compound	theory	result
I-42d ZnCN<sub>2</sub>(110)/Fd-3m Si(111) heterointerface	r2SCAN+rVV10 with HSE06 band edges	VBO (ZnCN<sub>2</sub> relative to Si) -2.44 eV; CBO (ZnCN<sub>2</sub> relative to Si) 1.37 eV
P4/mmm BaNb<sub>7</sub>O<sub>9</sub>(001) on top of Fm-3m SrS(100)	r2SCAN+rVV10	smallest cross-interface atomic separation 2.53 Å; dipole potential step across the interface -0.0541 eV
α-NaFeO2-type SrHfN<sub>2</sub>	DFT-r2SCAN	formation enthalpy -1.61 eV per atom
Pnma YF3(101) on P63mc MgTe(10-10)	r2SCAN+rVV10 with HSE06 band edges	VBO (YF<sub>3</sub> relative to MgTe) -6.20 eV; CBO (YF<sub>3</sub> relative to MgTe) 1.01 eV
P4<sub>2</sub>/mnm MgF<sub>2</sub>(100)/Pmn2<sub>1</sub> Te<sub>2</sub>SO<sub>7</sub>(010) heterointerface, lattice match 3	r2SCAN+rVV10 with HSE06 band edges	VBO (MgF<sub>2</sub> relative to Te<sub>2</sub>SO<sub>7</sub>) -1.30 eV; CBO (MgF<sub>2</sub> relative to Te<sub>2</sub>SO<sub>7</sub>) 3.51 eV
R-3m MoB<sub>2</sub>(01-12) on top of P6<sub>3</sub>mc InN(10-10)	r2SCAN+rVV10	smallest cross-interface atomic separation 1.44 Å; dipole potential step across the interface -0.0572 eV